Simulation summary

LDA predicts that N₂PSeTi₄ (P6̄m2) has a D(E) averaged from about 0.2 eV below to about 0.2 eV above E_F of 0.390 states/eV per atom.
r²SCAN gives HgMg₃S₃Se (R3m) an electron effective mass m* of 0.21 mₑ.